First-principles data

Task: estimate the HSE06 result for an arsenic dopant on an aluminum site (As(Al)) in aluminum nitride (charge -1, spin 1/2, about Cs symmetry, nucleus: Al with 4 N at 1.87 to 1.88 Å, 3.2 Å from the atom with the most spin, mean of 2 alike) (remark: this charge is never the stable one).
Answer: ²⁷Al nuclear quadrupole coupling constant (NQCC) 2.82 MHz, EFG asymmetry (V_xx − V_yy)/V_zz 0.09, N↑ − N↓ in the atom's Voronoi cell 0.003 electrons, s-orbital spin population in the atom's PAW sphere 0.001 electrons and integrated d spin density inside the atomic PAW sphere 0.001 electrons

Task: estimate the r2SCAN on HSE06 geometries result for a missing aluminum atom (V(Al)) in θ-alumina (charge -2, spin 1/2, on the Al site with 4 O at a mean 1.77 Å, about Cs symmetry, nucleus: Al with 6 O at 1.85 to 2.02 Å, 1.9 Å from the atom with the most spin, mean of 2 alike).
Answer: ²⁷Al nuclear quadrupole coupling constant (NQCC) 3.39 MHz and N↑ − N↓ in the atom's Voronoi cell -0.006 electrons